Computed values

Within r2SCAN+rVV10, gamma-indium monoselenide (R3m, no. 160) (biaxially strained by +1% in the (0001) plane) is found to have a lowest optical phonon at the zone centre (negative if imaginary) of 40.51 cm⁻¹.

h-boron nitride (biaxially strained by +2% in the (0001) plane) was studied in non-SCC DFTB+LJ (tight binding), where its theoretical band gap equals 3.36 eV. In experiments on unstrained BN (hexagonal, P63/mmc), the band gap is 5.8 eV (direct).

A free-standing 2D crystal of lead dioxide (PbO2) was studied in optB88-vdW, where its electron affinity equals 7.45 eV.

iron(III) niobate (FeNbO4) (Cmmm, no. 65) was studied in HSE06, where its net magnetic moment equals 0.00 μB per atom.